{"formula": "clean Si(100)-p(2×2) with buckled dimers", "case": "surface Si atom (bonded to 3 Si, and to C of the adsorbate; 0.4 Å below the adsorbate-free surface's top heavy atom) beside intact adsorbed acetone, surface concentration Γ = 0.85 nm⁻²", "xc": "r2SCAN ΔSCF on r2SCAN+rVV10 geometries", "Si 2p3/2 core-level binding energy (CLBE, from the surface's pre-adsorption vacuum level, aligned to one measured peak) [eV]": 104.19, "Si 2p3/2 core-level shift with respect to the substrate line [eV]": -0.05, "Si 2p3/2 initial-state shift vs. the substrate line [eV]": -0.15, "relaxation contribution to the Si 2p3/2 chemical shift with respect to the substrate peak [eV]": 0.10}
{"formula": "dried amorphous SiO2, with strained, exposed Si and 1.4 free OH per nm²", "case": "surface Si atom (bonded to 4 O, and to O of the adsorbate; 1.5 Å below the adsorbate-free surface's top heavy atom) beside intact adsorbed EtOH, coverage 0.69 per nm²", "xc": "r2SCAN ΔSCF on r2SCAN+rVV10 geometries", "remark": "its lab check passed, but had no case like this; one small patch, and a learned potential made the glass; the surface is metastable, as it has a lower form", "Si 2p3/2 core-level binding energy (CLBE, from the surface's pre-adsorption vacuum level, aligned to one measured peak) [eV]": 109.58, "Si 2p3/2 core-level shift with respect to the substrate line [eV]": 0.77, "Si 2p3/2 initial-state shift vs. the substrate line [eV]": 0.93, "relaxation contribution to the Si 2p3/2 chemical shift with respect to the substrate peak [eV]": -0.16}